Mg2ZnN2 [C2/m], (100) surface plane, 13.9 Å thin film
functional: rev-vdW-DF2
electron affinity (EA): 3.81 eV